DFT results

According to DD-PBE0 on HSE06 geometries, a F(O)-Ge(Si) pair in low quartz (SiO2) (charge 0, spin 1/2, about C1 symmetry, nucleus: O with 2 Si at 1.61 to 1.62 Å, 2.8 Å from the atom with the most spin) has an isotropic hyperfine parameter a for ¹⁷O of -65.0 MHz, a ¹⁷O dipolar hyperfine coupling T (A∥ = a_iso + 2T) of -8.43 MHz, a quadrupolar coupling constant χ of oxygen-17 of -5.58 MHz and a Voronoi spin population of the atom of 0.078 electrons.

According to DD-PBE0 on HSE06 geometries, a C(O)-C(O) pair in monoclinic HfO2 [P2_1/c] (charge -1, spin 1/2, on the O site with 4 Hf at a mean 2.20 Å and the O site with 3 Hf at a mean 2.08 Å, about C1 symmetry, nucleus: O with 3 Hf at 2.02 to 2.14 Å, 2.97 Å from the atom with the most spin) has an isotropic hyperfine parameter a for ¹⁷O of -4.95 MHz, a ¹⁷O dipolar hyperfine coupling T (A∥ = a_iso + 2T) of -3.34 MHz, a quadrupolar coupling constant χ of oxygen-17 of 0.63 MHz and a Voronoi spin population of the atom of 0.027 electrons.